First-principles data

compound; space group; method; orientationally averaged effective hole mass (harmonic average) [m_e]
Al4BAs5; R3m; PBEsol; 0.175